First-principles data

AlGaNP (No. 6) (2 + 2 superlattice) was studied in PBE, where its mean nearest-neighbour (NN) separation for aluminum equals 1.963 angstrom and its mean nearest-neighbour (NN) separation for gallium equals 2.056 angstrom.